First-principles data

triclinic LaY₅Ta₂O₁₄ [P1], near configuration by PET-OMAD-S (machine-learned potential) (remark: doubtful: the cells may differ in a second way, such as a distortion that only some of them made, so their differences needn't come from the stated change) → interaction energy of the pair (negative for attraction) 0.327 eV
orthorhombic Rh₃Al₂Pt₂₂ [Fmm2], mid pair by hybrid DFT (HSE06) (remark: doubtful: it includes the strain energy of another functional's geometry) → interaction energy of the pair (negative for attraction) -0.018 eV